Calculated properties

We ran PW6B95-D3(BJ)//ωB97X-D3(BJ) on the gas-phase reaction BBr(OCH3)2 + CH3OH → B(OCH3)3 + HBr and found that its heat of reaction ΔH at 298 K is -53.5 kJ mol⁻¹. When hexagonal wurtzite GaN with 4.17% anion-site As doping (Ga48N46As2 supercell, cell relaxed to zero stress, no domain walls) is calculated with PBEsol (remark: not checked against measurements), the stiffness matrix element C11 is 325 GPa, the stiffness matrix element C12 is 122 GPa, the stiffness matrix element C13 is 88 GPa, the stiffness matrix element C33 is 363 GPa and the stiffness matrix element C44 is 86 GPa. When F on O's site next to Sc on Hf's site in HfZrO4 (space group Pc) (an ordered alloy, in its lowest form at each charge) is calculated with r²SCAN (remark: not checked against measurements), the relaxation volume in charge state 0 is 0.4 Å³, the rate of change of formation energy with (001) in-plane biaxial tensile strain at charge 0 is 8 meV/% and the slope of defect formation energy vs. axial tensile strain, uniaxial stress in the [100] direction, q = 0 is 3 meV/%. We ran RPBE//rev-vdW-DF2 on NiCp(NO) adsorbed on Ni-terminated δ-Ni2Si(100) (axes b < a < c) precovered with 22.9 Ni per nm² (slab area 1.05 × 10⁻¹⁴ cm² per cell) (remark: the same calculation in rev-vdW-DF2 missed its lab check on clean surfaces; an adsorbate's ring lies on the surface, and has nearly left its metal) and found that its E_ads − E_ads(clean surface), positive if weaker is -0.49 eV. We ran PBE0-D3(BJ) on r2SCAN+rVV10 geometries on the reaction Ge-Se + NH3 → Ge-NH2 + H-Se of one molecule with one Ge-Se bond in GeSe (amorphous) (one reaction site chosen for its low-lying saddle point, scissile bond 2.43 Å, target Ge with a first shell of 2 Se and 2 Ge, leaving Se shared by 2 Ge at an angle of 94°) (remark: a learned potential made the glass; the highest of 2 saddles) and found that its calculated supercell bandgap at the Γ point in the transition state is 1.77 eV. When B diffusion along the Σ19 (116)[1-10] symmetric tilt grain boundary in bcc W is calculated with PBEsol (remark: the same calculation in r2SCAN missed its lab check; may depend on the cell's width), the activation energy Q for diffusion parallel to [33-1], incl. any defect formation is 3.68 eV, the activation energy in the easiest direction minus the bulk value is -0.09 eV and the ΔQ + E_seg for the direction of lowest activation energy, with ΔQ = Qgb − Q_bulk is -4.13 eV. We ran rev-vdW-DF2 on H2O on the TMM-covered Ru(0001) surface (2.9 TMM nm⁻²) (1.02 nm² cell, tmm: trimethylenemethane) (remark: this method missed its lab check on clean surfaces; it binds differently on the clean surface) and found that its E_ads − E_ads(clean surface), positive if weaker is 0.43 eV. When a Zn atom (neighbours O at 1.83, 1.92 and 1.93 Å; nearest metal Zn at 2.78 Å; 2.28 Å from the defect) at an O vacancy (charge +2; the missing O was bonded to 1 In and 3 Zn; nearest metals Zn at 2.3 Å, In at 2.4 Å, Zn at 2.8 Å, Zn at 2.9 Å and Zn at 3.0 Å) in amorphous indium zinc oxide with an atomic In:Zn ratio of 1:2 is calculated with r²SCAN (remark: such values missed their lab check; a learned potential made the glass), the C_Q (e²qQ/h) of ⁶⁷Zn is 55.2 MHz and the electric field gradient asymmetry parameter is 0.41. We ran HSE06 on a copper–calcium defect pair (Cu_i–Ca_Al) in α-Al2O3 (charge +1, spin 1/2, about C1 symmetry, nucleus: Cu with 6 O at 1.86 to 2.03 Å and 2 Al at 2.23 to 2.27 Å, part of the defect and with the most spin) (remark: transition-metal guests' couplings missed their lab check; the orbital term is left out, and may be large) and found that its ⁶³Cu anisotropic hyperfine constant b (A∥ = a + 2b) is 284 MHz. When a surface O atom (bonded to Si, and to Ga of the adsorbate; 0.3 Å below the adsorbate-free surface's top heavy atom) beside the adsorbed product of the step O-GaCl2* + H → O-GaCl* + HCl (earlier: GaCl3 monomer binds at O-H and loses Cl as HCl) on α-cristobalite SiO2(101) slab with single (Q3) silanols at a coverage of 4.9 nm⁻² (θ = 0.61 nm⁻²) is calculated with r2SCAN ΔSCF on r2SCAN+rVV10 geometries (remark: its lab check passed, but had no case like this; the product may have lower forms), the O 1s core-level binding energy (CLBE, from the surface's pre-adsorption vacuum level, aligned to one measured peak) is 536.76 eV, the O 1s BE shift from the substrate signal is -1.22 eV, the O 1s initial-state shift vs. the substrate line is -0.63 eV and the screening component of the substrate-referenced oxygen 1s binding-energy shift is -0.59 eV. We ran r²SCAN on a sulfur–beryllium defect pair (S_N–Be_Ga) in hexagonal GaN (charge 0, Cs symmetry, local vibrational mode: the 2nd highest of 5, in a phonon gap) and found that its KE(defect Be)/KE(mode) is 0.30, its mode kinetic energy fraction on N at 1.76 Å from the defect's Be is 0.26, its KE(N)/KE(mode) for N at 1.75 Å from defect Be (higher ratio of 2 such atoms) is 0.10, its proportion of the vibrational mode's kinetic energy carried by an N neighbour 1.75 Å away from the Be of the defect (lesser share of 2 such neighbours) is 0.10, its mode kinetic energy fraction on S at 2.14 Å from the defect's Be is 0.05 and its polar angle θ of the displacement relative to c (defect Be) is 21 °. When an ordered alloy with sulfur at a site fraction x = 1/16 on the germanium sublattice of Ge (space group Fd-3m, No. 227) (F-43m Ge15S simulation cell, zero net charge) is calculated with PBEsol, the mean a-axis lattice parameter in terms of the host cell is 5.705 Å. We ran r2SCAN with semicore states on an O atom (bonded to 2 In and 1 Ga at 1.84 to 2.17 Å) in amorphous In-Ga-Zn-O (In:Ga:Zn = 2:1:3) (defect-free, melt-quenched sample 3) (remark: such values missed their lab check; a learned potential made the glass) and found that its ¹⁷O QCC (C_Q) is 5.20 MHz. When a tin-on-vanadium substitution (Sn_V) in VN (space group P-6m2, No. 187) (element-rich limits at μi = μi(pure element) or where a vacancy formation energy reaches zero, other compounds neglected) is calculated with optB86b-vdW on r2SCAN geometries (remark: not checked against measurements), the solution energy of Sn under V-rich conditions, relative to bulk Sn is 6.75 eV and the solution energy of Sn under N-rich conditions, relative to bulk Sn is 4.01 eV. When a Zn atom (bonded to 4 O; 3.74 Å from the defect) at interstitial H (charge +1; as a hydroxyl; nearest metals Ga at 2.4 Å, Zn at 2.5 Å, Ga at 2.6 Å, Ga at 3.0 Å and Ga at 3.1 Å) in amorphous gallium zinc oxide with an atomic Ga:Zn ratio of 2:1 is calculated with HSE06 on r2SCAN geometries (remark: such values missed their lab check; a learned potential made the glass; the sign means little, as η is near 1), the C_Q (e²qQ/h) of ⁶⁷Zn is 11.2 MHz. We ran r²SCAN on an O vacancy with added 2 H near the interface of HfO2 on GaN(0001) (0.8 Å into the amorphous HfO2 from interface 1, the Ga face, (0001), of GaN against HfO2) (remark: one site in one model; includes a wider rearrangement of the stack; the passivant doesn't stay bonded at the defect; not checked against measurements) and found that its energy required to remove 2 H as free atoms, with the charge staying at +1 is 3.53 eV. When a surface Hf atom (bonded to 6 O, and to F of the adsorbate; 1.2 Å below the adsorbate-free surface's top heavy atom) beside intact adsorbed BF3 on clean monoclinic HfO2(001) surface (θ = 0.95 nm⁻²) is calculated with HSE06 ΔSCF on r2SCAN+rVV10 geometries (remark: its lab check passed, but had no case like this; the surface is metastable, as it has a lower form; partly dissociated, with a bond stretched by over 18%; at best metastable, as a reacted form is lower; a bond of the surface opens; less sure for a transition metal in a compound), the Hf 4f7/2 BE shift from the substrate signal is 0.17 eV. When rutile-phase TiO2 containing 1 In in place of Ti and 1 Cl in place of O per 16 formula units (lowest-energy arrangement identified, zero stress, space group Cm (No. 8), axes of the ideal rutile cell with a ≤ b) is calculated with LDA (remark: not checked against measurements; the rutile cell can't hold a distortion that may lower it; undoped rutile TiO2 comes out much too soft; includes local shifts around the defects), the site-averaged Ti polar displacement δa is 0.012 Å, the average polar shift of Ti in the b direction is 0.028 Å and the mean polar off-centring of titanium along the c axis is 0.000 Å. When the band of the bend of OH bonded to Ga and In (the lower in wavenumber of 2 such; one mode per cell) at the reacting site before the step O-MoO2Cl* + H2O → O-MoO2(OH)* + HCl (earlier: MoO2Cl2 binds at O-H and loses Cl as HCl) on InGaZnO4 (amorphous, surface OH: 6.9 nm⁻²) (computational cell 1.2 nm² in area) is calculated with rev-vdW-DF2 (remark: such values missed their lab check in r2SCAN+rVV10; one small patch, and a learned potential made the glass), the harmonic frequency is 667 1/cm. When gaseous 4-MeC6H4NH2 (name: 4-methylaniline) is calculated with binary-encounter-Bethe (BEB) theory on G0W0 levels//ωB97X-D3(BJ) (remark: not checked against measurements), the electron-impact ionization rate constant (Maxwellian EEDF, Te = 2 eV) is 8.9e-16 m³/s, the electron-impact ionization rate constant (Maxwellian EEDF, Te = 3 eV) is 5.6e-15 m³/s, the electron-impact ionization rate constant (Maxwellian EEDF, Te = 5 eV) is 3.1e-14 m³/s and the electron-impact ionization rate constant (Maxwellian EEDF, Te = 10 eV) is 1.5e-13 m³/s. We ran r²SCAN on fluorine trapped by the boron vacancy in ZrB2 (space group P6/mmm, No. 191) (remark: not checked against measurements) and found that its common logarithm of the vacancy content per matrix atom that puts half of the F in F–vacancy complexes at 100 °C is -45.9, its common logarithm of the vacancy content per matrix atom that puts half of the F in F–vacancy complexes at 400 °C is -25.7 and its common logarithm of the vacancy content per matrix atom that puts half of the F in F–vacancy complexes at 800 °C is -16.3. We ran HSE06 on a vanadium-on-silicon substitution next to a chlorine-on-carbon substitution in 4H-SiC (4H polytype, charge 0, spin 1, on the quasi-cubic site of C and the quasi-cubic site of Si, about Cs symmetry, nucleus: Cl with 2 Si at 2.23 to 2.24 Å and 1 V at 2.35 Å, part of the defect, 2.35 Å from the atom with the most spin) (remark: the isotropic part lacks core polarization; in a test radical the isotropic part was over 25% off the all-electron value) and found that its chlorine-35 hyperfine interaction principal value closest to zero is -1.37 MHz, its ³⁵Cl A-tensor eigenvalue with the middle absolute value is -2.37 MHz and its chlorine-35 hyperfine interaction principal value of greatest magnitude is -4.85 MHz. When dissociation of adsorbed SiH2Cl2 into SiHCl2* and H* on Si-terminated NbSi2(10-12) bearing 7.8 CH3 per nm² (slab area 1.53 × 10⁻¹⁴ cm² per cell) is calculated with harmonic transition-state theory on optB88-vdW//rev-vdW-DF2 (remark: the same calculation in rev-vdW-DF2 missed its lab check on clean surfaces' barriers; the surface itself rearranges; the layer rearranges into a higher form than its reference, and a lower one may exist; may include a further rebuilding of the surface; the barrier may be far too high, as the top wasn't joined to the reactant; any barrier to entering the layer is left out; no saddle, as the path falls straight to the products), the log10 γ (reaction probability per gas-phase collision with the surface, no blocking by the layer, 300 °C) is -9.8. When Y at the Σ11 symmetric tilt grain boundary of bcc Mo with boundary plane (332) and tilt axis [1-10] (solute concentration at the boundary of 1 atom/0.93 nm²) is calculated with RPBE (remark: only its sign in r2SCAN was checked against measurements), the ΔW_sep per solute atom (Rice-Wang), as-cleaved solute site, negative for embrittlement is -0.95 eV.